compound & space group & functional & RPA relative energy of the half-Heusler phase [meV per atom] \\
\hline
KCdAs & P4/nmm & the RPA on a second structure type (on r²SCAN's orbitals) & 261 \\